Computed values

gaseous WF5(NEtMe)⁺, doublet, cation of: (ethylmethylamido)pentafluorotungsten
functional: ωB97X-D3(BJ)
remark: the ion is at best metastable
∠(F–W–N)_max: 179 degrees

gaseous WF5(NCO)⁻, doublet, anion of: pentafluoro(isocyanato)tungsten
functional: ωB97X-D3(BJ)
∠(F–W–N)_max: 180 degrees

gaseous WF5(NEt2)⁺, doublet, cation of: (diethylamido)pentafluorotungsten
functional: ωB97X-D3(BJ)
remark: the ion is at best metastable
∠(F–W–N)_max: 180 degrees

gaseous WF5(NH2), name: amidopentafluorotungsten
functional: ωB97X-D3(BJ)
∠(F–W–N)_max: 180 degrees